reaction C2H2* → 2 CH* on Al/Cu-terminated η2-CuAl(001) (axes b < c < a)
functional: RPBE//rev-vdW-DF2
E_TS − E_IS, with the adsorbed reactant as initial state: 2.27 eV
energy of the activated complex relative to the reactant in the gas phase: 0.68 eV

F-covered monoclinic HfO₂(1̄11), 18.3 F atoms/nm², reaction Hf(OiPr)3* + F* + iPrOH(g) → Hf(OiPr)4* + HF(g) at a top Hf atom (originally bonded to 6 F; already out on the surface, 6.3 Å from its lattice site), restructured surface, 1.31 nm² supercell
functional: ωB97M-V//r2SCAN+rVV10
remark: not checked against measurements; includes a rearrangement of the surface; the surface has many rebuilt forms, and lower ones may exist; the surface is metastable, as it has a lower form
ligand uptake energy (negative = exothermic): -0.08 eV

amorphous InGaZnO4 (cooled at 3 K/ps), Ga atom (bonded to 4 O; 3.79 Å from the defect) at interstitial H (charge +1; as a hydroxyl; nearest metals Ga at 2.5 Å, In at 2.7 Å, Ga at 2.9 Å, In at 3.1 Å and Zn at 3.1 Å)
functional: HSE06 on r2SCAN geometries
remark: such values missed their lab check; a learned potential made the glass
NQCC C_Q for Ga-71: 18.4 MHz

gaseous Ni(MeCp)H, name: hydrido(methylcyclopentadienyl)nickel
functional: G0W0@ωB97X-D3(BJ)//ωB97X-D3(BJ)
remark: not checked against measurements
vertical ionization energy from occupied level 25 (counted from the HOMO, degenerate levels as one): 18.0 eV
vertical ionization energy from occupied level 26 (counted from the HOMO, degenerate levels as one): 18.4 eV
vertical ionization energy from occupied level 27 (counted from the HOMO, degenerate levels as one): 21.7 eV
vertical ionization energy from occupied level 28 (counted from the HOMO, degenerate levels as one): 22.7 eV
vertical ionization energy from occupied level 29 (counted from the HOMO, degenerate levels as one): 24.1 eV
vertical ionization energy from occupied level 30 (counted from the HOMO, degenerate levels as one): 27.4 eV

ferroelectric orthorhombic HfO₂, Sr atom occupying a Hf lattice site complexed with a H interstitial (Sr_Hf–Hᵢ), most stable geometry for each charge state
functional: r²SCAN
remark: not checked against measurements
lowest diagonal component of the elastic dipole tensor in its principal axes, for charge state -1 and a Fermi level at the valence band edge (positive if it swells the crystal): 15.5 eV
intermediate principal value of the force dipole tensor (elastic dipole, positive for dilation of the crystal) in the -1 charge state, E_F at the valence band top: 21.8 eV
largest eigenvalue of the defect force-dipole tensor at charge -1, with the Fermi level at the valence band edge (positive when the defect expands the lattice): 26.2 eV

ordered In₀.₅Ga₀.₅As, In recoil, CuAu-ordered zinc-blende lattice, recoiling atom coordinated by 4 As, 144-atom supercell at 0 K, launched along [0.59 -0.24 1] (47° from the nearest bonded neighbour), 1.1 Å impact parameter on the As atom 4.7 Å ahead, one trajectory, recoil energy 13.1 eV
functional: RPBE on r2SCAN geometries
remark: not checked against measurements
stored defect energy after relaxation: 3.29 eV

c-In₂O₃, Os atom occupying an In lattice site (Os_In), charge +3, spin 1, on the In site with 6 O at a mean 2.19 Å, about C2 symmetry, nucleus: O with 1 Os at 1.85 Å and 3 In at 2.38 to 2.44 Å, 1.85 Å from the atom with the most spin, mean of 2 alike
functional: r2SCAN on HSE06 geometries
¹⁷O NQCC: -5.73 MHz
spin-up minus spin-down electron count in the atom's Voronoi cell: 0.122 electrons

Ar at the bcc Mo Σ3(110) twist grain boundary, site of lowest segregation energy, one solute atom per 0.84 nm²
functional: r²SCAN
minimum Ar-Mo distance from the solute: 2.49 Å
Ar solute charge from Bader analysis: -0.29 e
V_Voronoi of the Ar solute: 16.8 Å3

p(2×2) buckled-dimer reconstruction of clean Ge(100), band of the C-H stretch of CH3 bonded to C (one mode per cell) at the reacting site after the step Hf(NEtMe)4 → Hf(NEtMe)3* + NEtMe*, lateral cell size 1.3 nm²
functional: PBEsol
remark: not checked against measurements; another conformer than in r2SCAN+rVV10; the product may have lower forms
infrared intensity per cell for polarization perpendicular to the surface: 7.1 km/mol

gaseous NbMe5, name: pentamethylniobium
functional: G0W0@ωB97X-D3(BJ)//ωB97X-D3(BJ)
remark: not checked against measurements
vertical ionization energy from occupied level 7 (counted from the HOMO, degenerate levels as one): 14.2 eV
vertical ionization energy from occupied level 8 (counted from the HOMO, degenerate levels as one): 14.7 eV
vertical ionization energy from occupied level 9 (counted from the HOMO, degenerate levels as one): 21.2 eV
vertical ionization energy from occupied level 10 (counted from the HOMO, degenerate levels as one): 21.8 eV

interstitial O beneath the Si-terminated (011) surface of MnP-type RhSi, in the b < a < c setting, the most weakly bound of 8 O adatoms per cell (10.1 nm⁻²), in its most stable site 2.15 to 4.3 Å beneath the surface, the others remaining adsorbed
functional: r2SCAN+rVV10 on rescaled rev-vdW-DF2 geometries
remark: the same calculation in rev-vdW-DF2 missed its lab check on pure metals; the layer reconstructs the surface, and other reconstructions may be lower; a whole plane shifted sideways, so it may depend on the slab's size; reference state: metastable, as a structure with a displaced host atom lies over 1 eV lower
energy relative to adsorbed O: 0.89 eV

GaN (0001) face bearing NH₃ on one in four first-layer Ga atoms and NH₂ on all the others, once Cl has displaced 2.9 NH₂/nm², lateral cell area of 1.05 nm²
functional: r2SCAN+rVV10
remark: the polar slab has an unscreened field
vacuum-level shift ΔE_vac from the unmodified surface, with the slab-interior potential as reference: 0.72 eV

W in Im3̄m, No. 229, ordered alloy with Zr substituting for 1 of 16 W atoms, W₁₅Zr (Pm-3m), neutral cell, [100] uniaxial tension with lateral and shear stresses relaxed
functional: r²SCAN
stored elastic energy at 15% elongation: 298.1 meV atom⁻¹
stored elastic energy at 17.5% elongation: 368.7 meV atom⁻¹
stored elastic energy at 20% elongation: 436.1 meV atom⁻¹

cubic ordered Mg₀.₁₂₅Zn₀.₈₇₅Se in F4̄3m, No. 216, Ni atom occupying a Zn lattice site (Ni_Zn), ordered alloy, 24g site, 4 Se neighbours at a mean 2.46 Å
functional: r²SCAN
no. of unpaired e⁻ (charge +1): 3
no. of unpaired e⁻ (charge 0): 2
no. of unpaired e⁻ (charge -1): 1
local magnetic moment on the Ni atom in charge state +1, within its PAW sphere: 1.49 Bohr magnetons
local magnetic moment on the Ni atom in charge state 0, within its PAW sphere: 1.44 Bohr magnetons
local magnetic moment on the Ni atom in charge state -1, within its PAW sphere: 0.90 Bohr magnetons

third transition state in the aqueous cleavage of the Ge-Ge bond of GeH2(OH)-GeH3 (a cluster model of germanium) by NH2O⁻, 3 further explicit waters, etchant at 1 mol/L, associative path; at this point: H transfer
functional: ωB97M-V/SMD//B3LYP-D4
IAO net charge q(Ge) of the central atom: 1.13 e
leaving-germanium IAO charge: -0.07 e

breaking of the silicon-silicon bond in Si(SiH₃)₂(OH)-SiH₃ (a molecular model of silicon) by NH₃ under aqueous conditions, 1 M etchant plus 3 more explicit water molecules, associative channel, second alternative to the lowest channel identified
functional: r2SCAN-D4/SMD//B3LYP-D4
remark: this method missed its lab check; rough, as a constrained structure stands in for a saddle
largest free energy barrier at 25 °C measured from the reactants or any preceding minimum: 112.8 kJ/mol

the reaction Co(CO)3(NO)* → Co(CO)2(NO)* + CO* on Co(0001)
functional: harmonic transition-state theory on RPBE//rev-vdW-DF2
remark: the barrier may be far too high, as the top wasn't joined to the reactant; it probably has a faster way to split; no saddle, as the path falls straight to the products
log₁₀ of the surface reaction probability per collision from the gas phase at 300 °C: -6.1

the reaction 1/3 Ru(s) + RuH2(PF3)4(g) → 2/3 Ru2P(s) + 10/3 PF3(g) + 2 HF(g)
functional: r2SCAN+rVV10//rev-vdW-DF2
remark: this method missed its lab check, putting depositions too far uphill
reaction free energy at 200 °C with each gas at 1 bar: -0.18 eV

thermal ALD of MoSi2 on Si-terminated hexagonal MoSi2(10-11) from Mo(N(CH3)2)4, then SiH2I2, doses: 10 Pa for 2 s then 100 Pa for 10 s, with 5 s purges
functional: a mean-field microkinetic model on rev-vdW-DF2 (worse than guessing on published processes)
remark: this model missed its lab check; growth from the precursor alone may be false; the model has no sink for the precursor's carbon, so any that stays limits growth; saturation is unsure, as dense layers rebuild the surface; unlimited, CVD-like growth from an endless supply of gas, off the film's composition, with solid Mo2C favoured
net Mo atom uptake per ALD cycle at 200 °C: 3100 atoms/nm²
net Si atom uptake per ALD cycle at 200 °C: 1.2 atoms/nm²
net Mo atom uptake per ALD cycle at 300 °C: 100000 atoms/nm²
net Si atom uptake per ALD cycle at 300 °C: 8.7 atoms/nm²

diffusion of the Ni vacancy along the coincidence interface of NiAl(110) with O-terminated α-quartz SiO2(0001), coincidence-site match of 15:8 surface cells, θ = 30°, SiO₂ strain 2.9%, 0.8%
functional: PBEsol
remark: the same calculation in r2SCAN missed its lab check; an idealized interface
defect formation energy at the boundary minus that of the same defect in bulk NiAl: -1.01 eV

bare (111)-oriented rhodium surface, ordered monolayer of the alcohol C10H5F17O (R-OH → RO* + ½ H2, R = 1H,1H,2H,2H-perfluorodecyl), 2.3 molecules/nm², 1 per cell
functional: optB88-vdW on rev-vdW-DF2 geometries
remark: this kind of calculation missed its lab check; such changes were mostly too negative; noisy by about 0.05 eV
overlayer-induced change in work function ΔW: -0.05 eV

aqueous cleavage of the Ti-N bond of Ti(OOH)(OH)2-NHTi(OH)3 (a cluster model of titanium nitride in peroxide) by HF2⁻, 3 additional explicit waters, etchant concentration 1 mol L⁻¹, via initial coordination of the entering ligand to the metal, not the lowest route located
functional: r2SCAN-D4/SMD//B3LYP-D4
remark: this method missed its lab check; the metal has fewer neighbors than in many solids, so may react far more easily than its film; the metal may hold too few waters; ωB97M-V's barriers on metals are below measured ones; forms with a further bridge, which can be much lower, were left out
largest free energy barrier at 25 °C measured from the reactants or any preceding minimum: 35.6 kJ/mol

reaction Ni(iPr-dad)2* → Ni(iPr-dad)* + iPr-dad* on Al/Ni-terminated NiAl(110) precovered with 7.3 CH3 per nm², 1.64 nm² cell, iPr-dad: 1,4-diisopropyl-1,4-diazabutadiene
functional: harmonic transition-state theory on RPBE//rev-vdW-DF2
remark: may be too fast, as any rise to the separated fragments isn't counted
log₁₀ of the reaction probability per gas-surface collision at 300 °C, without blocking by the layer: -30.2

pseudomorphic Ge on Si(001), Si atom (bonded to 1 H at 1.65 Å, 2 Si at 2.33 Å and 2 Ge at 2.37 to 2.57 Å; bonded to the added H; 1.0 Å into the Si from the interface) at interstitial H (charge -1; 1.9 Å into the Si from the interface) in a stack
functional: HSE06
remark: one small model of the interface
net charge on Si from ground-state IAO population analysis: 0.11 e